Ti5CuSb3 (P63/mcm): theory against experiment

### Lattice constant a
| source | value | notes |
|---|---|---|
| r²SCAN | 8.145 Å | calculated |
| lab | 8.02 Å | Hf5Sn3Cu type |

### Lattice constant c
| source | value | notes |
|---|---|---|
| r²SCAN | 5.477 Å | calculated |
| lab | 5.515 Å | Hf5Sn3Cu type |